First-principles data

When the dissociation of SiBr2Cl2* into SiBrCl2* and Br* on the Si-terminated TiSi(210) surface (lattice parameters b < c < a) is calculated with harmonic transition-state theory on r2SCAN+rVV10//rev-vdW-DF2 (remark: the same calculation in rev-vdW-DF2 missed its lab check on barriers; the saddle is mainly another motion than the bond's breaking), the lg(k_fwd/s⁻¹) at 200 °C is 10.2, the lg(k_fwd/s⁻¹) at 300 °C is 10.6, the lg(k_fwd/s⁻¹) at 400 °C is 10.8, the log10 of the backward rate constant in site⁻¹ s⁻¹ at 300 °C and unit coverages is -5.1 and the log10 of the reactive sticking coefficient at 300 °C is -0.6.
We ran harmonic transition-state theory on r2SCAN+rVV10//rev-vdW-DF2 on Al(N(CH3)2)2 + ScCl3 → Al(N(CH3)2)2Cl + ScCl2 (all species adsorbed, Al3Sc(111), Al/Sc termination) (remark: the same calculation in rev-vdW-DF2 missed its lab check on barriers) and found that its log10 of the forward rate constant in s⁻¹ at 200 °C, per site at unit coverages is 1.2, its log10 of the forward rate constant in s⁻¹ at 300 °C, per site at unit coverages is 3.1, its log10 of the forward rate constant in s⁻¹ at 400 °C, per site at unit coverages is 4.5 and its log10 of the backward rate constant in site⁻¹ s⁻¹ at 300 °C and unit coverages is 9.8.
We ran harmonic transition-state theory on r2SCAN+rVV10//rev-vdW-DF2 on CH3CHCH2* dissociation to CH3CCH2* + H* on the (110) face of the γ phase of TiAl, Al-terminated (remark: the same calculation in rev-vdW-DF2 missed its lab check on barriers; the slab's lower magnetic state isn't used) and found that its lg(k_fwd/s⁻¹) at 200 °C is 7.7, its lg(k_fwd/s⁻¹) at 300 °C is 8.2, its lg(k_fwd/s⁻¹) at 400 °C is 8.5, its log10 of the backward rate constant in site⁻¹ s⁻¹ at 300 °C and unit coverages is 4.6 and its log10 of the reactive sticking coefficient at 300 °C is -4.0.
We ran harmonic transition-state theory on rev-vdW-DF2 on CHOH(ads) → COH(ads) + H(ads) on CoSi2(110) with mixed Co/Si termination (remark: this method missed its lab check on barriers) and found that its lg(k_fwd/s⁻¹) at 200 °C is 3.4, its lg(k_fwd/s⁻¹) at 300 °C is 5.1, its lg(k_fwd/s⁻¹) at 400 °C is 6.3 and its log10 of the backward rate constant in site⁻¹ s⁻¹ at 300 °C and unit coverages is 7.7.
We ran harmonic transition-state theory on rev-vdW-DF2 on H elimination from cyclo[CH2CH2CH2CHCH2CH2CHCH]* on Cu(111) to give cod* + H* (cod: 1,5-cyclooctadiene) (remark: this method missed its lab check on barriers) and found that its lg(k_fwd/s⁻¹) at 200 °C is 7.7, its lg(k_fwd/s⁻¹) at 300 °C is 8.7, its lg(k_fwd/s⁻¹) at 400 °C is 9.4 and its log10 of the backward rate constant in site⁻¹ s⁻¹ at 300 °C and unit coverages is 5.9.
We ran harmonic transition-state theory on optB88-vdW//rev-vdW-DF2 on BF3(a) → BF2(a) + F(a) on the Mo(321) facet (remark: the same calculation in rev-vdW-DF2 missed its lab check on barriers) and found that its lg(k_fwd/s⁻¹) at 200 °C is 10.9, its lg(k_fwd/s⁻¹) at 300 °C is 11.2, its lg(k_fwd/s⁻¹) at 400 °C is 11.5, its log10 of the backward rate constant in site⁻¹ s⁻¹ at 300 °C and unit coverages is 5.4 and its log10 of the reactive sticking coefficient at 300 °C is 0.0.
We ran harmonic transition-state theory on optB88-vdW//rev-vdW-DF2 on the reaction acac* + CH3OH* → Hacac* + CH3O* on Ni(111) (Hacac: acetylacetone (enol), acac: acetylacetonate) (remark: the same calculation in rev-vdW-DF2 missed its lab check on barriers) and found that its log10 of the forward rate constant in s⁻¹ at 200 °C, per site at unit coverages is 11.6, its log10 of the forward rate constant in s⁻¹ at 300 °C, per site at unit coverages is 11.6, its log10 of the forward rate constant in s⁻¹ at 400 °C, per site at unit coverages is 11.7 and its log10 of the backward rate constant in site⁻¹ s⁻¹ at 300 °C and unit coverages is 11.3.
We ran harmonic transition-state theory on optB88-vdW//rev-vdW-DF2 on the reaction AlH(CH3)2I* + TaI4* → Al(CH3)2I* + TaHI4* on Al-terminated Al3Ta(110) (remark: the same calculation in rev-vdW-DF2 missed its lab check on barriers; close to its periodic image, so may depend on the cell's size; only an estimate, as no saddle converged; further bonds break past the saddle) and found that its log10 of the forward rate constant in s⁻¹ at 200 °C, per site at unit coverages is -0.4, its log10 of the forward rate constant in s⁻¹ at 300 °C, per site at unit coverages is 1.9, its log10 of the forward rate constant in s⁻¹ at 400 °C, per site at unit coverages is 3.6 and its log10 of the backward rate constant in site⁻¹ s⁻¹ at 300 °C and unit coverages is 2.7.
When the elementary step RuCl2(CO)3* + AlCl3* → RuCl(CO)3* + AlCl4* on Al-terminated RuAl(100) is calculated with harmonic transition-state theory on optB88-vdW//rev-vdW-DF2 (remark: the same calculation in rev-vdW-DF2 missed its lab check on barriers; only an estimate, as no saddle converged), the log10 of the forward rate constant in s⁻¹ at 200 °C, per site at unit coverages is 9.9, the log10 of the forward rate constant in s⁻¹ at 300 °C, per site at unit coverages is 10.3, the log10 of the forward rate constant in s⁻¹ at 400 °C, per site at unit coverages is 10.6 and the log10 of the backward rate constant in site⁻¹ s⁻¹ at 300 °C and unit coverages is 5.7.
When the reaction Rh(C2H4)2* → Rh(C2H4)* + C2H4* on Si-terminated MnP-type RhSi(011) (axes b < a < c) is calculated with harmonic transition-state theory on r2SCAN+rVV10//rev-vdW-DF2 (remark: the same calculation in rev-vdW-DF2 missed its lab check on barriers), the lg(k_fwd/s⁻¹) at 200 °C is 3.8, the lg(k_fwd/s⁻¹) at 300 °C is 5.6, the lg(k_fwd/s⁻¹) at 400 °C is 6.8 and the log10 of the backward rate constant in site⁻¹ s⁻¹ at 300 °C and unit coverages is 5.7.
When the elementary step Ir(CH2CHCH2)(CO)3* + * → Ir(CO)3* + CH2CHCH2* on Ir(111) is calculated with harmonic transition-state theory on rev-vdW-DF2 (remark: this method missed its lab check on barriers; a bond is so stretched that an adsorbate may be little more than its pieces; a ligand is bound by another atom than usual; it probably has a faster way to split), the lg(k_fwd/s⁻¹) at 200 °C is 6.6, the lg(k_fwd/s⁻¹) at 300 °C is 7.5 and the lg(k_fwd/s⁻¹) at 400 °C is 8.2.
When the reaction Al(CH3)Cl2* → AlCl2* + CH3* on Ru(0001) is calculated with harmonic transition-state theory on r2SCAN+rVV10//rev-vdW-DF2 (remark: the same calculation in rev-vdW-DF2 missed its lab check on barriers; a bond is so stretched that an adsorbate may be little more than its pieces; no saddle, as the path falls straight to the products), the lg(k_fwd/s⁻¹) at 200 °C is 10.1, the lg(k_fwd/s⁻¹) at 300 °C is 10.2 and the lg(k_fwd/s⁻¹) at 400 °C is 10.4.
We ran harmonic transition-state theory on r2SCAN+rVV10//rev-vdW-DF2 on the dissociation of adsorbed SiBrI2 into adsorbed SiI2 and adsorbed Br on the Si-terminated (021) surface of C49-TiSi2 (indexed with a < c < b) (remark: the same calculation in rev-vdW-DF2 missed its lab check on barriers; the surface itself rearranges; an adsorbate has partly split; the barrier may be far too high, as the path may not begin at the reactant's lowest pose; an earlier saddle may be higher) and found that its lg(k_fwd/s⁻¹) at 200 °C is 7.2, its lg(k_fwd/s⁻¹) at 300 °C is 8.2 and its lg(k_fwd/s⁻¹) at 400 °C is 8.8.
We ran harmonic transition-state theory on optB88-vdW//rev-vdW-DF2 on the reaction Al(CH3)3* → Al(CH3)2* + CH3* on Al-terminated θ-CuAl2(001) precovered with 1.6 dmap per nm² (1.83 nm² cell, dmap: 1-dimethylamino-2-propoxide) (remark: the same calculation in rev-vdW-DF2 missed its lab check on clean surfaces' barriers; the layer rearranges into a higher form than its reference, and a lower one may exist; may be too fast, as any rise to the separated fragments isn't counted) and found that its lg(k_fwd/s⁻¹) at 200 °C is 8.5, its lg(k_fwd/s⁻¹) at 300 °C is 9.2, its lg(k_fwd/s⁻¹) at 400 °C is 9.7 and its log10 of the probability of reaction per impinging gas molecule at 300 °C, provided the layer does not block it is -0.1.
We ran harmonic transition-state theory on RPBE//rev-vdW-DF2 on CH3C(CH)OH(ads) → CH3C(CH)O(ads) + H(ads) on CoAl(110) with mixed Al/Co termination and found that its lg(k_fwd/s⁻¹) at 200 °C is 9.7, its lg(k_fwd/s⁻¹) at 300 °C is 10.3, its lg(k_fwd/s⁻¹) at 400 °C is 10.7 and its log10 of the backward rate constant in site⁻¹ s⁻¹ at 300 °C and unit coverages is 2.3.
When the reaction RhCp(CO)2* + O* → RhCp(CO)* + CO2* on Rh(211) is calculated with harmonic transition-state theory on optB88-vdW//rev-vdW-DF2 (remark: the same calculation in rev-vdW-DF2 missed its lab check on barriers; a bond is so stretched that an adsorbate may be little more than its pieces; the saddle is only one stage's, and another may be higher; the barrier may be far too high, as the path may not begin at the reactant's lowest pose; DFT didn't follow the whole path), the log10 of the forward rate constant in s⁻¹ at 200 °C, per site at unit coverages is -3.9, the log10 of the forward rate constant in s⁻¹ at 300 °C, per site at unit coverages is -1.1 and the log10 of the forward rate constant in s⁻¹ at 400 °C, per site at unit coverages is 1.0.
When the reaction Ni(iPr-amd)2* + H* → Ni(iPr-amd)* + HiPr-amd* on Al/Ni-terminated NiAl(110) (HiPr-amd: N,N'-diisopropylacetamidine, iPr-amd: N,N'-diisopropylacetamidinate) is calculated with harmonic transition-state theory on rev-vdW-DF2 (remark: this method missed its lab check on barriers; the saddle is only one stage's, and another may be higher; DFT didn't follow the whole path), the log10 of the forward rate constant in s⁻¹ at 200 °C, per site at unit coverages is 7.7, the log10 of the forward rate constant in s⁻¹ at 300 °C, per site at unit coverages is 8.6, the log10 of the forward rate constant in s⁻¹ at 400 °C, per site at unit coverages is 9.2 and the log10 of the backward rate constant in site⁻¹ s⁻¹ at 300 °C and unit coverages is -2.6.
When BN(CH3)2(a) → N(CH3)2(a) + B(a) on the W(110) facet is calculated with harmonic transition-state theory on RPBE//rev-vdW-DF2, the lg(k_fwd/s⁻¹) at 200 °C is -0.3, the lg(k_fwd/s⁻¹) at 300 °C is 2.0, the lg(k_fwd/s⁻¹) at 400 °C is 3.6 and the log10 of the backward rate constant in site⁻¹ s⁻¹ at 300 °C and unit coverages is 7.0.
When AlH(CH3)2Br* → Al(CH3)2Br* + H* on the Al-terminated Al3Ti(110) surface is calculated with harmonic transition-state theory on RPBE//rev-vdW-DF2, the lg(k_fwd/s⁻¹) at 200 °C is 12.3, the lg(k_fwd/s⁻¹) at 300 °C is 12.4 and the lg(k_fwd/s⁻¹) at 400 °C is 12.5.
When the reaction C2* → 2 C* on Si-terminated tetragonal WSi2(112) is calculated with harmonic transition-state theory on optB88-vdW//rev-vdW-DF2 (remark: the same calculation in rev-vdW-DF2 missed its lab check on barriers; the surface itself rearranges), the lg(k_fwd/s⁻¹) at 200 °C is -3.8, the lg(k_fwd/s⁻¹) at 300 °C is -0.8, the lg(k_fwd/s⁻¹) at 400 °C is 1.3 and the log10 of the backward rate constant in site⁻¹ s⁻¹ at 300 °C and unit coverages is 0.9.
When IrH(PF3)4(ads) → Ir(PF3)4(ads) + H(ads) on IrAl(110) with mixed Al/Ir termination is calculated with harmonic transition-state theory on optB88-vdW//rev-vdW-DF2 (remark: the same calculation in rev-vdW-DF2 missed its lab check on barriers; no saddle, as the path falls straight to the products; further bonds break past the saddle), the lg(k_fwd/s⁻¹) at 200 °C is 7.7, the lg(k_fwd/s⁻¹) at 300 °C is 8.6, the lg(k_fwd/s⁻¹) at 400 °C is 9.2, the log10 of the backward rate constant in site⁻¹ s⁻¹ at 300 °C and unit coverages is 0.4 and the log10 of the reactive sticking coefficient at 300 °C is -2.8.
When CH2CCHCC(ads) → CHCCHCC(ads) + H(ads) on RhAl(110) with mixed Al/Rh termination is calculated with harmonic transition-state theory on RPBE//rev-vdW-DF2, the lg(k_fwd/s⁻¹) at 200 °C is 8.4, the lg(k_fwd/s⁻¹) at 300 °C is 9.3, the lg(k_fwd/s⁻¹) at 400 °C is 10.0 and the log10 of the backward rate constant in site⁻¹ s⁻¹ at 300 °C and unit coverages is 7.3.
We ran harmonic transition-state theory on rev-vdW-DF2 on hydrogen transfer from adsorbed CH3CH2CH to the Si-terminated (10-11) surface of hexagonal MoSi2 to form adsorbed CH3CH2C (remark: this method missed its lab check on barriers) and found that its lg(k_fwd/s⁻¹) at 200 °C is 6.0, its lg(k_fwd/s⁻¹) at 300 °C is 7.3, its lg(k_fwd/s⁻¹) at 400 °C is 8.1 and its log10 of the backward rate constant in site⁻¹ s⁻¹ at 300 °C and unit coverages is 8.2.
When the elementary step TaNCl* → TaCl* + N* over the nitrogen-terminated (10-11) facet of ε-phase TaN is calculated with harmonic transition-state theory on RPBE//rev-vdW-DF2 (remark: the saddle has no imaginary mode on a rigid slab), the lg(k_fwd/s⁻¹) at 200 °C is -1.4, the lg(k_fwd/s⁻¹) at 300 °C is 1.1, the lg(k_fwd/s⁻¹) at 400 °C is 2.9 and the log10 of the backward rate constant in site⁻¹ s⁻¹ at 300 °C and unit coverages is 8.2.
When the CH2CH + O → C2H2 + OH reaction with all species adsorbed on Pt(111) is calculated with harmonic transition-state theory on r2SCAN+rVV10//rev-vdW-DF2 (remark: the same calculation in rev-vdW-DF2 missed its lab check on barriers), the log10 of the forward rate constant in s⁻¹ at 200 °C, per site at unit coverages is 0.1, the log10 of the forward rate constant in s⁻¹ at 300 °C, per site at unit coverages is 2.5, the log10 of the forward rate constant in s⁻¹ at 400 °C, per site at unit coverages is 4.1 and the log10 of the backward rate constant in site⁻¹ s⁻¹ at 300 °C and unit coverages is 2.0.
When the reaction CH3NH2* → CH2NH2* + H* on Co/Si-terminated CoSi(100) is calculated with harmonic transition-state theory on r2SCAN+rVV10//rev-vdW-DF2 (remark: the same calculation in rev-vdW-DF2 missed its lab check on barriers; the slab's lower magnetic state isn't used), the lg(k_fwd/s⁻¹) at 200 °C is 2.1, the lg(k_fwd/s⁻¹) at 300 °C is 3.9, the lg(k_fwd/s⁻¹) at 400 °C is 5.1, the log10 of the backward rate constant in site⁻¹ s⁻¹ at 300 °C and unit coverages is 6.9 and the log10 of the reactive sticking coefficient at 300 °C is -0.1.
When HCO(ads) → CH(ads) + O(ads) on TiN(100) with mixed N/Ti termination is calculated with harmonic transition-state theory on rev-vdW-DF2 (remark: this method missed its lab check on barriers), the lg(k_fwd/s⁻¹) at 200 °C is 4.2, the lg(k_fwd/s⁻¹) at 300 °C is 5.7, the lg(k_fwd/s⁻¹) at 400 °C is 6.7 and the log10 of the backward rate constant in site⁻¹ s⁻¹ at 300 °C and unit coverages is 5.1.
When the elementary step Co(CH2CCH2)(CO)3* + * → Co(CO)3* + CH2CCH2* on Co(0001) is calculated with harmonic transition-state theory on r2SCAN+rVV10//rev-vdW-DF2 (remark: the same calculation in rev-vdW-DF2 missed its lab check on barriers; its magnetic state may differ from rev-vdW-DF2's), the lg(k_fwd/s⁻¹) at 200 °C is 8.0, the lg(k_fwd/s⁻¹) at 300 °C is 8.9 and the lg(k_fwd/s⁻¹) at 400 °C is 9.6.
When MoO(HCl)N* → MoON* + HCl* on the Mo/N-terminated β-Mo2N(001) surface is calculated with harmonic transition-state theory on RPBE//rev-vdW-DF2, the lg(k_fwd/s⁻¹) at 200 °C is 8.8, the lg(k_fwd/s⁻¹) at 300 °C is 9.6, the lg(k_fwd/s⁻¹) at 400 °C is 10.1 and the log10 of the backward rate constant in site⁻¹ s⁻¹ at 300 °C and unit coverages is 10.5.
We ran harmonic transition-state theory on r2SCAN+rVV10//rev-vdW-DF2 on scission of surface-bound SiH3CH3 into surface-bound CH3 and SiH3 on the Si/Ti termination of Ti5Si3(0001) (remark: the same calculation in rev-vdW-DF2 missed its lab check on barriers; run without spin, with rev-vdW-DF2's change with spin added; the program warned about an electronic state; it probably has a faster way to split) and found that its lg(k_fwd/s⁻¹) at 200 °C is 0.0, its lg(k_fwd/s⁻¹) at 300 °C is 2.3, its lg(k_fwd/s⁻¹) at 400 °C is 4.0, its log10 of the backward rate constant in site⁻¹ s⁻¹ at 300 °C and unit coverages is -2.7 and its log10 of the reactive sticking coefficient at 300 °C is 0.0.
When the reaction of adsorbed Si3H8 with adsorbed I to form adsorbed SiH3SiH2SiH2 and adsorbed HI on the Si-terminated (110) facet of Mo3Si is calculated with harmonic transition-state theory on r2SCAN+rVV10//rev-vdW-DF2 (remark: the same calculation in rev-vdW-DF2 missed its lab check on barriers), the log10 of the forward rate constant in s⁻¹ at 200 °C, per site at unit coverages is 0.5, the log10 of the forward rate constant in s⁻¹ at 300 °C, per site at unit coverages is 2.6 and the log10 of the forward rate constant in s⁻¹ at 400 °C, per site at unit coverages is 4.1.
When the transfer of one Cl atom from SiCl2N(C(CH3)(NCH(CH3)2))(CH(CH3)2)* to the Si-terminated NiSi2(111) surface, leaving SiClN(C(CH3)(NCH(CH3)2))(CH(CH3)2)* is calculated with harmonic transition-state theory on RPBE//rev-vdW-DF2, the lg(k_fwd/s⁻¹) at 200 °C is 7.2, the lg(k_fwd/s⁻¹) at 300 °C is 8.1, the lg(k_fwd/s⁻¹) at 400 °C is 8.6 and the log10 of the backward rate constant in site⁻¹ s⁻¹ at 300 °C and unit coverages is 4.5.